Calculated properties

Formula & Symmetry & System & Method & Result \\
\hline
YSi2 & P6/mmm & +1.12% shear strain between [1-100] and [11-20] & HSE06 & average DOS within approximately ±0.2 eV of the Fermi level 0.544 states/eV per atom; average band velocity magnitude at E$_F$ 7.351 10⁵ m/s \\
C$_2$H$_4$S$_2$ & #33 & - & HISS & computed energy band gap 3.65 eV \\